At the DFT-r2SCAN level, ScNaP2S6 (Fdd2, No. 43) shows a stiffness coefficient c11 of 15.4 GPa, a stiffness coefficient c12 of 11.1 GPa, a stiffness coefficient c13 of 11.2 GPa, a stiffness coefficient c22 of 27.1 GPa, a stiffness coefficient c23 of 14.9 GPa and a stiffness coefficient c33 of 62.8 GPa. At the DFT-r2SCAN level, AlAg5Sc6 (Cmmm, No. 65) shows a L* (CIELAB colour) of 70, a color coordinate a* of 4, a b* of -1 and a chroma C* of 5. According to DFT-r2SCAN, GaMnNb6 (Pm-3, No. 200) has a bulk elastic modulus of 162 GPa. At the DFT-r2SCAN level, Pd5LaSi2 (Immm, No. 71) shows a C_abs/V of a small sphere in water (400–700 nm) of 19 μm²/μm³ and a C_abs/V of a small sphere in water (700–1350 nm) of 5.1 μm²/μm³. At the DFT-r2SCAN level, Zn2AgMg (P4mm, No. 99) shows a mean net atomic charge of Mg from Bader analysis of 1.56 e, a mean net atomic charge of Ag from Bader analysis of -0.93 e and a mean net atomic charge of Zn from Bader analysis of -0.31 e. At the DFT-r2SCAN level, Ag3CaBa (Cmcm, No. 63) shows a per-atom electron population of the occupied Ba(5p) states of 6.0, an E_F-referenced center of mass of the occupied Ba 5p partial DOS of -14.11 eV, a per-atom electron population of the occupied Ag(4d) states of 9.9 and an E_F-referenced center of mass of the occupied Ag 4d partial DOS of -4.95 eV. According to DFT-r2SCAN, PdBaKF6 (Cm, No. 8) has an electron effective mass of 5.10 m₀. At the DFT-r2SCAN level, AlTaMn2 (P4/mmm, No. 123) shows an avg. Im ε_inter for λ from 800 to 2500 nm of 24. At the r²SCAN+rVV10 level, BiInBa3 (C2/m, No. 12) shows a Ba 5d projected DOS at the Fermi level (states/eV per Ba atom) of 0.66, an In 5s projected DOS at the Fermi level (states/eV per In atom) of 0.018, an In 5p projected DOS at the Fermi level (states/eV per In atom) of 1.44, a Bi 6s projected DOS at the Fermi level (states/eV per Bi atom) of 0.018 and a Bi 6p projected DOS at the Fermi level (states/eV per Bi atom) of 0.45. According to DFT-r2SCAN, Pt10Na3Si5 (R32, No. 155) has a DOS at the Fermi level (SOC included) of 0.33 per eV per atom and a cohesive energy per atom with spin-orbit coupling (SOC) of 5.02 eV per atom. According to r²SCAN+rVV10, BiPd2Ba2 (Immm, No. 71) has a shortest Pd–Pd bond length of 2.76 Å, a shortest Pd–Bi distance of 2.95 Å and a shortest Ba–Pd distance of 3.28 Å. At the DFT-r2SCAN level, Pd6RhNi (P4/mmm, No. 123) shows a net magnetization of 0.6 μB/atom.